InSbBr₆ (C2, no. 5) | vdW-DF-cx | volume: 32.8 Å³/atom
AlCuLi₂Sb₂ (P4̄m2, no. 115) | HSE06 | volume: 20.1 Å³/atom
CrSeI (P4₂/mmc, no. 131) | r²SCAN | volume: 26.7 Å³/atom
Li2MnO2F (C2/m) | r2SCAN+U | volume: 8.9 Å³/atom